Within DFT (r2SCAN), monoclinic Ti2GeSi (P2_1/m) is found to have a λep⟨(ħω)²⟩ in r²SCAN, including any correction for spin–orbit coupling of 114 meV² and an Allen-Dynes logarithmic average frequency ωln (r2SCAN, any SOC correction included) of 26.1 meV.